Nb-doped KTaO$_{3}$ perovskite (1 Nb replacing Ta per 8 f.u.), relaxed to zero stress, R3m symmetry, referred to the pseudocubic cell with a ≤ b ≤ c / DFT (PBEsol) (remark: not checked against measurements; functionals disagree on whether it's polar; the soft mode is very sensitive to the pseudopotentials; the cell is polar, so this may be a frozen ferroelectric's response; includes local shifts around the defects) / P$_{ion}$ (formal charges) 5.1 μC/cm2
N_O with added H near the a-Al$_{2}$O$_{3}$/a-InGaZn$_{4}$O$_{7}$ interface, 2.2 Å into the a-InGaZn$_{4}$O$_{7}$ from interface 1 / DFT (r2SCAN) (remark: one site in one model; includes a wider rearrangement of the stack; the passivant doesn't stay bonded at the defect; its depth differs with its charge; not checked against measurements) / binding energy of H relative to a free H atom (positive if bound), charge state +5 before and after binding 3.89 eV / binding energy of H relative to a free H atom (positive if bound), charge state +2 before and after binding 3.88 eV
gaseous FNO2, name: nitryl fluoride / G0W0@ωB97X-D3(BJ)//ωB97X-D3(BJ) / ionisation energy of occupied level 1, counted from the highest, degenerate levels grouped 13.5 eV / ionisation energy of occupied level 2, counted from the highest, degenerate levels grouped 14.0 eV / ionisation energy of occupied level 3, counted from the highest, degenerate levels grouped 14.6 eV / ionisation energy of occupied level 4, counted from the highest, degenerate levels grouped 16.1 eV / ionisation energy of occupied level 5, counted from the highest, degenerate levels grouped 16.7 eV / ionisation energy of occupied level 6, counted from the highest, degenerate levels grouped 20.0 eV
HfO$_{2}$ in the polar orthorhombic phase (space group Pca2_1, No. 29) with uncompensated V_O on 3.12% of O sites, (111) film strained +2% biaxially, Hf$_{32}$O$_{62}$ model cell, polarization reversed uniformly by way of the tetragonal structure / HSE06 on r2SCAN+rVV10 geometries (remark: not checked against measurements; the tetragonal structure is distorted) / ΔE$_{sw}$ (switching barrier) 65.5 meV per formula unit